Calculated properties

HSE06 run on vacant O site near the boundary between non-crystalline Al₂O₃ and non-crystalline InGaZnO₄, 0.2 Å into the amorphous InGaZnO4 from interface 1, at a site bonded to 1 Al + 1 Ga + 1 Zn (remark: one site in one model; shallow levels aren't counted; a lower structure may be missing) finished: q for E_VBM ≤ EF ≤ E_CBM in a-InGaZnO₄ = 2 e
r2SCAN run on interstitial H near the interface of amorphous HfO2 on amorphous InGaZnO4, 1.0 Å into the amorphous InGaZnO4 from interface 2, bonded to 1 O at charge +1, bonded to 1 Hf + 2 Zn at charge -1 (remark: one site in one model; shallow levels aren't counted) finished: q for E_VBM ≤ EF ≤ E_CBM in a-InGaZnO₄ = 1 e
HISS run on interstitial H near the a-SiO₂/a-InGaZnO₄ interface in structure model 2, 3.5 Å into the amorphous InGaZnO4 from interface 2, bonded to 1 O at charge +1, bonded to 1 Ga + 1 In at charge -1 (remark: one site in one model; shallow levels aren't counted; its depth differs with its charge) finished: q for E_VBM ≤ EF ≤ E_CBM in a-InGaZnO₄ = 1 e